compound, symmetry, case, method, close anti-site pair energy [eV]
IrTe2, C2/m, "Ir and Te on each other's sites, charge: 0", r2SCAN, 4.02